{"formula": "aqueous [VO2(C4H4O6)(H2O)]⁻", "case": "distorted trigonal bipyramidal, singlet, ligand bound by 1 alcohol O and 1 carboxyl O, protonated at alcohol O and carboxyl O; ligand, in any protonation state: L-tartrate", "xc": "ωB97M-V/SMD//B3LYP-D4 with no outer waters", "Wiberg bond order from V to the ligand's alcohol O": 0.56, "V–O(carboxyl) Wiberg bond index": 0.47, "WBI for the terminal V–oxo bond": 1.77, "vanadium–water Wiberg bond order (WBO)": 0.28}